Ag4Zn2Al [Cmmm] / r²SCAN / E<sub>form</sub> 0.0 eV/atom
V<sub>3</sub>Mn<sub>4</sub>Co [No. 123] / r²SCAN / E<sub>form</sub> -0.2 eV/atom
C<sub>11</sub>H<sub>16</sub>O<sub>6</sub> [No. 4] / r²SCAN+rVV10 / E<sub>form</sub> -0.4 eV/atom
CePaMoO<sub>6</sub> [No. 163] / r²SCAN+U / E<sub>form</sub> -3.2 eV/atom